ScZr2NbC4 in No. 74 was studied in mBEEF, where its D(E) averaged from about 0.4 eV below to about 0.4 eV above EF equals 0.167 states/eV per atom. IrCoSi in P4/nmm was studied in HLE17 (remark: doubtful: a missing or small moment may come from starting with too little spin, or none), where its D(E) averaged from about 0.4 eV below to about 0.4 eV above EF equals 1.070 states/eV per atom.